Simulation summary

[an independent-particle absorption spectrum (r2SCAN, shifted to HSE06's gap)] ScGa3N4 (Pm-3m), gap: HSE06, wavelength: 589, thickness: 500: calculated absorption onset offset E_onset − Eg = 1.23 eV, polarization anisotropy of the absorption onset = 0.00 eV, absorption coefficient at 589 nm = 0.14 per μm, maximum theoretical power conversion efficiency (PCE) of a solar absorber layer 500 nm thick = 7.6 %, refractive index at 589 nm = 2.85, Δn(589 nm) = 0.000